Simulation summary

r²SCAN+rVV10 run on (-111) facet of monoclinic HfO2 hydroxylated to 2.3 terminal and 2.3 bridging OH sites per nm², band of the skeletal bend at C bonded to C and two O (mixed with the skeletal bend at C bonded to C and three F; one mode per cell) at the reacting site after the step OH* + CF3COOH → O2CCF3* + H2O, cell area 1.3 nm² (remark: the product may have lower forms) finished: proportion of the band due to the named motion = 64 %